DFT results

r²SCAN gives Na2ZrF6 (P-31m) (remark: doubtful) a direction-averaged hole mass m<sub>h</sub> (harmonic mean) of 8.635 mₑ.
LDA gives MgZn<sub>5</sub>S<sub>3</sub>Te<sub>3</sub> (P3m1) (ε_[11-20] = -0.75%, uniaxial) (remark: doubtful: the gap is so narrow that the bands may be inverted) a direction-averaged hole mass m<sub>h</sub> (harmonic mean) of 0.225 mₑ.
PBEsol gives BaSeI (Immm) (remark: doubtful) a direction-averaged hole mass m<sub>h</sub> (harmonic mean) of 1.867 mₑ.
r2SCAN+rVV10 gives alpha-PbO (P4/nmm) a direction-averaged hole mass m<sub>h</sub> (harmonic mean) of 2.677 mₑ.
optB88-vdW predicts that BaPdS<sub>2</sub> (Cmcm) (under biaxial strain of -3% in the (001) plane, other dimensions fixed) (remark: doubtful: the gap is so narrow that the bands may be inverted) has a direction-averaged hole mass m<sub>h</sub> (harmonic mean) of 1.084 mₑ.
r²SCAN predicts that Ge<sub>5</sub>S<sub>2</sub>SeTe<sub>2</sub> (C2/m) (remark: doubtful: the gap is so narrow that the bands may be inverted) has a direction-averaged hole mass m<sub>h</sub> (harmonic mean) of 0.028 mₑ.
LDA predicts that CH6F6N3As (R-3m) (remark: doubtful) has a direction-averaged hole mass m<sub>h</sub> (harmonic mean) of 6.118 mₑ.
LDA gives C<sub>7</sub>H<sub>6</sub>N<sub>4</sub>Se (P-1) (remark: doubtful) a direction-averaged hole mass m<sub>h</sub> (harmonic mean) of 2.302 mₑ.